GGA-PBEsol gives the (33-61) twin interface in WC with the WC-type structure (remark: not checked against measurements) a grain boundary energy of 4.407 J/m². GGA-PBEsol predicts that the Σ35 (513)[11-2] symmetric tilt grain boundary in rock-salt TiN (remark: not checked against measurements) has a grain boundary energy of 2.640 J/m². GGA-PBEsol predicts that the Σ77 (8-23)[11-2] symmetric tilt grain boundary in CsCl-type NiAl (remark: not checked against measurements) has a grain boundary energy of 1.193 J/m². GGA-PBEsol gives a (021) twinning interface in monoclinic ZrO2 (remark: not checked against measurements; a lower structure may exist; may depend on the cell's size) a grain boundary energy of 1.393 J/m². r²SCAN gives the Σ5 (210)[001] symmetric tilt grain boundary in fcc Cu (remark: this method missed its lab check) a grain boundary energy of 0.999 J/m² and an excess volume per area of 0.35 Å. GGA-PBEsol gives the asymmetric 50.1° grain boundary (2 -3 0)/(-2 8 -7) (Σ39) in L12 Al3Sc (remark: not checked against measurements) a grain boundary energy of 1.16 J/m². RPBE predicts that the Σ13 (431)[-111] symmetric tilt grain boundary in CsCl-type RhAl (remark: not checked against measurements) has a grain boundary energy of 1.285 J/m². GGA-PBEsol gives the C54 TiSi2 22° (-1 0 -5)/(1 0 2) asymmetric GB (with a the shortest axis and c the longest) (remark: not checked against measurements) a grain boundary energy of 1.54 J/m². RPBE gives the asymmetric 83° (-7 -3 2)/(1 -3 2) GB in θ-phase CuAl2 (remark: not checked against measurements) a grain boundary energy of 0.3 J/m². r²SCAN predicts that the Σ73 (981)[-111] symmetric tilt grain boundary in bcc Mo (remark: this method missed its lab check) has a grain boundary energy of 1.485 J/m² and an excess volume per area of 0.13 Å. GGA-PBEsol gives the Σ39 (111) twist grain boundary in fcc Ir (remark: the same calculation in r2SCAN missed its lab check) a grain boundary energy of 0.961 J/m². RPBE gives the asymmetric 48.9° grain boundary (1 -4 0)/(-10 -2 7) (Σ51) in fcc Rh (remark: not checked against measurements) a grain boundary energy of 1.47 J/m².